Crystal & Case & Theory & Remark & Result \\
\hline
amorphous MoO3 with 4.1 OH per nm² (a model of molybdenum's native oxide) & tricarbonyl(trimethylenemethane)ruthenium adsorbed on a full inhibitor layer of pyridine (bound by pyridine → C5H4N* + H*; 2.0 per nm²), 1.46 nm² cell, gas at 10 Pa & transition-state theory on rev-vdW-DF2//r2SCAN+rVV10 & not checked against measurements; a structure isn't fully relaxed; one patch of a glass that a learned potential made; with estimated vibrations & log10 of the equilibrium site occupancy (fraction of sites) by the intact molecule at 250 °C, neglecting reactions -7.3 \\
bare TiN(100) & MoOCl4 adsorbed on a full inhibitor layer of 3-hexyne (bound by hexyne → C6H9* + ½ H2; 2.8 per nm²), less one molecule per cell,, 1.78 nm² cell, gas at 10 Pa & transition-state theory on optB88-vdW//r2SCAN+rVV10 & not checked against measurements; its electronic state is in doubt; with estimated vibrations & log10 of the equilibrium site occupancy (fraction of sites) by the intact molecule at 400 °C, neglecting reactions 0.0 \\
clean W(110) & reaction [C6H5N]H* + Mo(NMe2)4 → [C6H5N]Mo(NMe2)3* + HNMe2 (Mo(NMe2)4 = tetrakis(dimethylamido)molybdenum) at a full inhibitor layer of aniline (bound by aniline → C6H6N* + ½ H2; 2.7 per nm²), less one molecule per cell,, 1.48 nm² surface unit cell & rev-vdW-DF2//r2SCAN+rVV10 & not checked against measurements & E$_{TS}$ relative to the separated reactants 0.27 eV; ΔE, separated reactants → adsorbed products -0.52 eV; ΔE$_{r}$ for non-interacting reactants going to non-interacting products -0.70 eV \\
a-HfO$_{2}$ with an OH site density of 6.7 sites/nm² & reaction O-H* + Hf(NMe2)4 → O-Hf(NMe2)3* + HNMe2 (Hf(NMe2)4 = tetrakis(dimethylamido)hafnium) at a full inhibitor layer of (3-aminopropyl)triethoxysilane (bound by APTES + H* → SiC7H18NO2* + C2H6O; 1.7 per nm²), 1.19 nm² slab cell, gas phase at 10 Pa & transition-state theory on rev-vdW-DF2//r2SCAN+rVV10 & not checked against measurements; from a constrained structure, not a true saddle; one patch of a glass that a learned potential made; the true top may be higher; with estimated vibrations & log10 k$_{fwd}$ (k$_{fwd}$ in s⁻¹, adsorbed reactant) at 250 °C -6.7 \\
Cu2O(100) with 5.6 bridging OH per nm² (a model of copper's native oxide), carrying the product of O-H* + Mo(MeCp)(CO)2(NO) → O-Mo(CO)2(NO)* + MeCpH & reaction Mo(CO)2(NO)* + H2 → Mo(CO)(NO)(H2)* + CO, 1.43 nm² cell & optB88-vdW//r2SCAN+rVV10 & not checked against measurements; a higher saddle may lie on the way; the reference surface relaxed to a lower form; the surface rearranged as it relaxed & E$_{TS}$ relative to the separated reactants 1.32 eV \\
clean Cu(110) & reaction MoCl5 → MoCl4* + Cl* at a full inhibitor layer of (dimethylamino)trimethylsilane (bound by SiMe3(NMe2) → SiC5H14N* + ½ H2; 1.9 per nm²), 1.08 nm² surface unit cell & r2SCAN+rVV10 & an unconfirmed saddle; the inhibitors move aside, over an unknown barrier & net Bader charge of the reacting Mo atom at the TS 1.31 e; net Bader charge of the reacting Cl atom at the TS -0.57 e \\
amorphous Si3N4 with 4.3 NH2 and 4.3 NH per nm² & reaction [C9H21NO3Si]H* + Hf(NMe2)4 → [C9H21NO3Si]Hf(NMe2)3* + HNMe2 (Hf(NMe2)4 = tetrakis(dimethylamido)hafnium) at a full inhibitor layer of (3-aminopropyl)triethoxysilane (bound by APTES → SiC9H22NO3* + H*; 1.7 per nm²), less one molecule per cell,, 1.16 nm² cell & ωB97M-V//r2SCAN+rVV10 & not checked against measurements; its edge-sharing tetrahedra may be unusually reactive; one patch of a glass that a learned potential made; the slab has a lower form & E$_{TS}$ relative to the separated reactants 0.48 eV; activation barrier from the adsorbed state 1.80 eV; ΔE, separated reactants → adsorbed products -0.31 eV; ΔE$_{r}$ for non-interacting reactants going to non-interacting products -0.44 eV \\
a-SiO$_{2}$ with an OH site density of 4.1 sites/nm² & (1,3-cyclohexadiene)(methylcyclopentadienyl)iridium adsorbed, 1.45 nm² slab cell, gas phase at 10 Pa & transition-state theory on rev-vdW-DF2//r2SCAN+rVV10 & not checked against measurements; one patch of a glass that a learned potential made; the slab has a lower form & log10 of the equilibrium site occupancy (fraction of sites) by the intact molecule at 250 °C, neglecting reactions -5.3 \\
OH-covered wurtzite CoO(0001) (5.7 bridging OH/nm²) as a model for the native oxide on Co & H2O adsorbed on a full inhibitor layer of butanethiol (bound by BuSH + OH* → C4H9S* + H2O; 5.7 per nm²), 1.40 nm² surface unit cell & r2SCAN+rVV10 & includes a rearrangement of the surface & change in the surface-normal dipole moment per cell on adsorption, positive if its positive end is on the vacuum side 0.05 e Å; zero-point vibrational energy correction to E$_{ads}$ 0.09 eV; entropy change upon adsorption within the harmonic approximation, T = 250 °C, p = 1 bar -155 J/(mol K) \\
clean Ru(0001) & reaction Ru(EtCp)2 → C14H17Ru* + H* (by C-H scission; Ru(EtCp)2 = bis(ethylcyclopentadienyl)ruthenium) at a full inhibitor layer of imidazole (bound by imidazole → C3H3N2* + ½ H2; 4.4 per nm²), less one molecule per cell,, 1.57 nm² surface unit cell & r2SCAN+rVV10 & - & r‡(C–H) for the reacting atoms 1.69 Å; r‡(H–Ru) for the reacting atoms 1.74 Å; r‡(C–Ru) for the reacting atoms 2.13 Å \\
clean Mo(110) & reaction C3H9Si* → CH3* + C2H6Si* at a full inhibitor layer of chlorotrimethylsilane (bound by SiMe3Cl → SiC3H9* + Cl*; 2.0 per nm²), 1.54 nm² surface unit cell & transition-state theory on r2SCAN+rVV10 & this method missed its lab check on layers' densities and losses; with estimated vibrations & forward Arrhenius activation energy at 250 °C 0.42 eV; log₁₀(A$_{f}$/s⁻¹) at 250 °C 13.1; log10 of the forward rate constant in s⁻¹ at 250 °C 9.1; log10(forward TOF / s⁻¹) at 250 °C, without the back reaction 9.1 \\
amorphous Al2O3 with 7.2 OH per nm², carrying the product of O-H* + Mo(PhEt)2 → O-Mo(PhEt)(PhEt·H)* & reaction Mo(PhEt)(PhEt·H)* + H2 → MoH(PhEt)* + PhEt·H2, 2.22 nm² cell, gas at 10 Pa & transition-state theory on optB88-vdW//r2SCAN+rVV10 & not checked against measurements; one patch of a glass that a learned potential made; the slab has a lower form; with estimated vibrations & −k$_{B}$ d ln k$_{des}$/d(1/T) of the gaseous product at 250 °C 1.28 eV; decadic logarithm of the rate constant for release of the gaseous product from the surface in s⁻¹ at 250 °C 7.2 \\
Si(100)-(2×1), with one OH and one H on each dimer, and every OH on the same side of the row & reaction Si-H* + Hf(NEtMe)4 → Si-Hf(NEtMe)3* + HNEtMe (Hf(NEtMe)4 = tetrakis(ethylmethylamido)hafnium), 1.18 nm² cell, gas at 10 Pa & transition-state theory on optB88-vdW//r2SCAN+rVV10 & r2SCAN+rVV10 missed its lab check on sticking probabilities; crowded by its periodic images; with estimated vibrations & log10 k$_{fwd}$ (k$_{fwd}$ in s⁻¹, adsorbed reactant) at 250 °C 2.9 \\
clean Ge(100)-p(2×2) with buckled dimers & reaction Ge2H6 → GeH3* + GeH3*, 1.28 nm² slab cell, gas phase at 10 Pa & transition-state theory on rev-vdW-DF2//r2SCAN+rVV10 & this method missed its lab check on sticking probabilities; a lower path may exist; an approximate top, which may be no true saddle & log10 of the net turnover frequency in s⁻¹ at 150 °C, neglecting competing reactions -1.3; log10 of the net turnover frequency in s⁻¹ at 250 °C, neglecting competing reactions -1.0; log10 of the net turnover frequency in s⁻¹ at 350 °C, neglecting competing reactions -0.8; log10 of the net turnover frequency in s⁻¹ at 450 °C, neglecting competing reactions -0.8 \\
clean Co(0001) & reaction CoCp(CO)2 → Co(C5H5)(CO)* + CO* (CoCp(CO)2 = dicarbonyl(cyclopentadienyl)cobalt), 0.84 nm² surface unit cell & optB88-vdW//r2SCAN+rVV10 & not checked against measurements & ΔE, separated reactants → adsorbed products -2.74 eV \\
bare TiC(100) & reaction MoOCl4 → MoCl4* + O*, 1.21 nm² cell & RPBE//r2SCAN+rVV10 & not checked against measurements & reaction energy before product desorption, relative to the separated reactants, with the surface annealed -1.83 eV \\
distorted bare cubic TaN(100) surface & inhibitor layer of ethanol (bound by EtOH → C2H5O* + ½ H2), 1.54 nm² surface unit cell & optB88-vdW//r2SCAN+rVV10 & r2SCAN+rVV10 missed its lab check on layers' densities and losses; its electronic state is in doubt & mean reaction energy of the molecules added between 0 and 0.6 per nm² -1.92 eV \\
clean C54-TiSi$_{2}$(001) & reaction MoCl5 → MoCl4* + Cl* at a full inhibitor layer of ethanol (bound by EtOH → C2H5O* + H*; 5.1 per nm²), less one molecule per cell,, 1.57 nm² surface unit cell & optB88-vdW//r2SCAN+rVV10 & not checked against measurements; the inhibitors move aside, over an unknown barrier; the slab has a lower form & ΔE, separated reactants → adsorbed products -2.81 eV \\